Calculated properties

crystal  space group  system  method  remark  result
hexagonal Fe3GeZr2  P63/mmc  (0001) plane strained biaxially by -2.4%  r2SCAN  -  average DOS within approximately ±0.4 eV of the Fermi level 0.457 states/eV per atom; spin polarisation in the vicinity of the Fermi level 3.09 %; largest local spin magnetic moment μ_spin 2.186 μB; strain energy 19.34 meV atom⁻¹; mean in-plane normal stress in the tension-positive convention -8.974 GPa
trigonal ordered W0.5Mo0.5N  P3m1  (0001) plane strained biaxially by +3%  r2SCAN  -  average DOS within approximately ±0.4 eV of the Fermi level 0.384 states/eV per atom; mean in-plane normal stress in the tension-positive convention 19.57 GPa
Ni8GeSi7  R3  -  PBE  -  average DOS within approximately ±0.4 eV of the Fermi level 0.396 states/eV per atom
orthorhombic Ga5TiV  Pmc21  (010) plane strained biaxially by +1%  PBE  -  average DOS within approximately ±0.4 eV of the Fermi level 0.523 states/eV per atom; strain energy 2.205 meV atom⁻¹; mean in-plane normal stress in the tension-positive convention 2.248 GPa
trigonal AlB2N3  P3m1  -  MS2  doubtful: the cell's symmetry or starting geometry may have kept it from a lower structure  average DOS within approximately ±0.4 eV of the Fermi level 0.180 states/eV per atom
orthorhombic NiSi4Ti3  Pmc21  (001) plane strained biaxially by -0.5%  PBE  -  average DOS within approximately ±0.4 eV of the Fermi level 0.548 states/eV per atom; strain energy 0.436 meV atom⁻¹; mean in-plane normal stress in the tension-positive convention -0.986 GPa
Nb3WO8  P2/m  -3% uniaxial strain along [010], other dimensions held  PBEsol  -  average DOS within approximately ±0.4 eV of the Fermi level 0.396 states/eV per atom; σ_uniaxial (tensile > 0) -13.35 GPa
Ta2WGe3  Cmcm  -  r2SCAN+D3(BJ)  -  average DOS within approximately ±0.4 eV of the Fermi level 0.593 states/eV per atom
monoclinic In2O3S3V2  C2  spin polarisation off  r2SCAN  -  average DOS within approximately ±0.4 eV of the Fermi level 0.556 states/eV per atom
trigonal B2N3Sc  P3m1  -  LDA  -  average DOS within approximately ±0.4 eV of the Fermi level 0.423 states/eV per atom
thiospinel iron diindium tetrasulfide  -  -  PBEsol  -  average DOS within approximately ±0.4 eV of the Fermi level 0.378 states/eV per atom; spin polarisation in the vicinity of the Fermi level -90.87 %; largest local spin magnetic moment μ_spin 3.054 μB
monoclinic I2N2Pd3Y  Cc  (001) plane strained biaxially by -4.5%  vdW-DF-C09  -  average DOS within approximately ±0.4 eV of the Fermi level 0.449 states/eV per atom